DFT results

formula	symmetry	functional	remark	calculated optical energy gap from BSE on top of G0W0 [eV]
LaNb3O6	P-62m, hexagonal	G0W0 with the Wannier-Mott model (from r²SCAN)	estimated for the indirect exciton, with the direct one at 2.42 eV, and with the binding by the Wannier-Mott model	1.85
K2LiAl3F12	R-3m	G0W0 with the Bethe-Salpeter equation (from r²SCAN)	estimated for the indirect exciton, with the direct one at 10.46 eV	10.24